low-density a-InGaZnO4 (ρ = 4.75 g/cm³), O atom (bonded to 1 In and 2 Ga; 2.14 Å from the defect) at interstitial H (charge +1; as a hydroxyl; nearest metals Zn at 2.4 Å, In at 2.5 Å, Zn at 2.6 Å, Ga at 3.3 Å and Ga at 3.7 Å) by LAK on r²SCAN geometries (remark: such values missed their lab check; a learned potential made the glass) → C_Q (e²qQ/h) of ¹⁷O 3.69 MHz